Computed values

transition-state theory on r2SCAN+rVV10 (no better than guessing on published processes) gives the initial uptake of bis(cyclopentadienyl)dimethylhafnium after the inhibitor acetylacetone (enol) (100 Pa; a layer with a one-molecule gap in each cell wherever it stays) on bare W(110) against amorphous Si₃N₄ having 4.3 NH₂ and 4.3 NH sites per nm² (under 10 Pa of precursor) (remark: this method missed its lab check on sticking probabilities; first steps on ideal surfaces, not a film's selectivity; one patch of a glass that a learned potential made; the limits are for a further step that takes 1 s or no time; the slab has a lower form; this approach missed its lab check on selectivity; uptake on W(110) is rough) a lower estimate of log10 of the relative uptake rate, W(110) vs. Si₃N₄, at T = 250 °C of -2.3, a lower estimate of log10 of the relative uptake rate, W(110) vs. Si₃N₄, at T = 350 °C of -4.1, an upper limit of log10(R_W(110)/R_Si₃N₄) for uptake at 250 °C of 7.9 and an upper limit of log10(R_W(110)/R_Si₃N₄) for uptake at 350 °C of 7.7.